reaction Rh(CH2CHCHCH2)Cp(g) + 5/6 chd(g) → Rh(s) + 3/2 C6H6(g) + CpH(g) + 4/3 H2(g), chd: 1,3-cyclohexadiene by ωB97M-V with measured sublimation enthalpies (remark: this method missed its lab check) → reaction enthalpy at 298 K -1.29 eV
reaction IrCp(CO)2(g) + 5/4 NH3(g) → Ir(s) + 3/4 CpH(g) + 5/4 HCN(g) + 2 CO(g) + 3/2 H2(g) by ωB97M(2) with measured sublimation enthalpies (remark: the same calculation in ωB97M-V missed its lab check) → reaction enthalpy at 298 K 3.58 eV
reaction Mo(CH2CHCH2)Cp(CO)2(g) + 8 H2O(g) → Mo(s) + 10 CO(g) + 13 H2(g) by ωB97M(2) with measured sublimation enthalpies (remark: the same calculation in ωB97M-V missed its lab check) → reaction enthalpy at 298 K 10.40 eV
reaction Ru(PF3)5(g) + 5 (CH3)3CNH2(g) → Ru(s) + 5 CH3CCH(g) + 5 HCN(g) + 5 PH3(g) + 15 HF(g) by ωB97M-V with measured sublimation enthalpies (remark: this method missed its lab check) → reaction enthalpy at 298 K 33.67 eV